* Ag2Rb3CsPAs (space group Pm): MACE-MPA-0 (machine-learned potential) bulk modulus 19 GPa